Computed values

compound & symmetry & system & method & remark & result \\
\hline
SrAgZnSi2(100) & I-4m2, #119 & film thickness 8.5 Å & r2SCAN & - & density of states within about 0.2 eV of the Fermi energy 0.345 states/eV per atom \\
BaCu4P2(10-11) & R-3m, #166 & film thickness 3.4 Å & HSE06 & - & density of states within about 0.2 eV of the Fermi energy 0.253 states/eV per atom \\
Y4SeS2(10-11) & R-3m, #166 & film thickness 10.0 Å & HSE06 & - & density of states within about 0.2 eV of the Fermi energy 0.521 states/eV per atom \\
BaNi2Ge(10-10) & P6_3/mmc, #194 & film thickness 10.7 Å & BEEF-vdW & doubtful & density of states within about 0.2 eV of the Fermi energy 0.760 states/eV per atom \\
Nb4W5(100) & I4/mmm, #139 & film thickness 14.4 Å & LDA & - & density of states within about 0.2 eV of the Fermi energy 0.839 states/eV per atom \\
Pd2B & Pnnm & - & LDA & - & density of states within about 0.2 eV of the Fermi energy 0.283 states/eV per atom \\
VIr8Ni2(100) & C2/m, #12 & film thickness 13.0 Å & PBEsol & - & density of states within about 0.2 eV of the Fermi energy 1.062 states/eV per atom \\
Ca5Au4Ge(110) & P4/mmm, #123 & film thickness 5.0 Å & r2SCAN & doubtful & density of states within about 0.2 eV of the Fermi energy 0.531 states/eV per atom \\
Pd3Te4(10-11) & R-3m, #166 & film thickness 3.5 Å & PBEsol & - & density of states within about 0.2 eV of the Fermi energy 0.333 states/eV per atom \\
YScPt2 & Fm-3m, #225 & - & optB88-vdW & - & density of states within about 0.2 eV of the Fermi energy 0.622 states/eV per atom; mean carrier speed at the Fermi energy 6.569 10⁵ m/s \\
NbIr8(110) & I4/mmm, #139 & film thickness 11.6 Å & TM & - & density of states within about 0.2 eV of the Fermi energy 1.126 states/eV per atom \\
CoIn6Bi2 & P-62m & (10-10) surface, 6.9 Å film & HSE06 & doubtful & density of states within about 0.2 eV of the Fermi energy 0.489 states/eV per atom \\
KAgInCl6(100) & C2, #5 & film thickness 10.4 Å & HSE06 & - & density of states within about 0.2 eV of the Fermi energy 0.488 states/eV per atom \\
YAuCuSi2 & - & (100) slab, ~10 Å thick, outermost Au replaced by Cd & optB88-vdW & - & density of states within about 0.2 eV of the Fermi energy 0.475 states/eV per atom \\
TaNi2S3 & P21/m & sheet, 1 layer & LDA & - & density of states within about 0.2 eV of the Fermi energy 0.764 states/eV per atom \\
Hf2Mn3Fe & - & (10-10) slab, approximately 12 Å thick, indexed in the ordered unit cell, with Ti on the outermost Mn sites & BLYP & - & density of states within about 0.2 eV of the Fermi energy 1.156 states/eV per atom; electron spin polarization in an energy window around EF 10.36 %; largest atomic spin magnetic moment 1.586 Bohr magnetons \\
SrAu3 & R-3m & (11-20) surface, 9.3 Å film & PBEsol & - & density of states within about 0.2 eV of the Fermi energy 0.290 states/eV per atom \\
Pd2PtGe2(010) & Cmc2_1, #36 & film thickness 20.4 Å & rev-vdW-DF2 & - & density of states within about 0.2 eV of the Fermi energy 0.304 states/eV per atom \\
Co4PdAl5 & P4/mmm & (110) surface, 4.0 Å film & BEEF-vdW & doubtful & density of states within about 0.2 eV of the Fermi energy 1.151 states/eV per atom \\
SrCaAuAl(010) & Amm2, #38 & film thickness 4.4 Å & HSE06 & doubtful & density of states within about 0.2 eV of the Fermi energy 0.549 states/eV per atom \\
La3RhAl3Sn2(10-10) & P-62m, #189 & film thickness 12.9 Å & r2SCAN & - & density of states within about 0.2 eV of the Fermi energy 0.543 states/eV per atom \\
YCuPb(10-10) & P6_3mc, #186 & film thickness 15.8 Å & r2SCAN+rVV10 & - & density of states within about 0.2 eV of the Fermi energy 0.361 states/eV per atom \\
YScIr & P-62m, #189 & - & r2SCAN+SOC & - & density of states within about 0.2 eV of the Fermi energy 1.105 states/eV per atom \\
Y3Co2Sn3(010) & C2/m, #12 & film thickness 4.3 Å & HSE12s & - & density of states within about 0.2 eV of the Fermi energy 0.711 states/eV per atom \\
Ir2PdSi2(100) & P4/mbm, #127 & film thickness 7.0 Å & HSE06 & - & density of states within about 0.2 eV of the Fermi energy 0.354 states/eV per atom \\
Ba2CaReO6 & I4/m & (100) surface, 11.8 Å film & HSE06 & - & density of states within about 0.2 eV of the Fermi energy 0.360 states/eV per atom \\
Ca3NiAl3Si2(10-10) & P-62m, #189 & film thickness 11.8 Å & PBEsol & - & density of states within about 0.2 eV of the Fermi energy 0.603 states/eV per atom \\
Ti2TaIr & - & (110) slab, ~9 Å thick, outermost Ir replaced by Rh & GAM & - & density of states within about 0.2 eV of the Fermi energy 1.010 states/eV per atom \\
LaIr2Ga2(100) & P4/nmm, #129 & film thickness 8.5 Å & MS-PBEl & - & density of states within about 0.2 eV of the Fermi energy 0.513 states/eV per atom \\
Ti4AlSb & - & (110) slab, approximately 10 Å thick, indexed in the ordered unit cell, with Ta on the outermost Ti sites & HISS & - & density of states within about 0.2 eV of the Fermi energy 0.729 states/eV per atom \\
FeRh4Si2(0001) & R-3m, #166 & film thickness 19.9 Å & r2SCAN & - & density of states within about 0.2 eV of the Fermi energy 0.400 states/eV per atom; electron spin polarization in an energy window around EF -23.66 %; largest atomic spin magnetic moment 3.321 Bohr magnetons \\
MgHf2C & R-3m, #166 & - & PBEsol & - & density of states within about 0.2 eV of the Fermi energy 0.440 states/eV per atom; mean carrier speed at the Fermi energy 3.700 10⁵ m/s; Hill-averaged shear modulus GH 41.80 GPa; VRH Young's modulus 110.2 GPa; elastic stiffness constant C11 255.3 GPa; elastic stiffness constant C12 53.05 GPa \\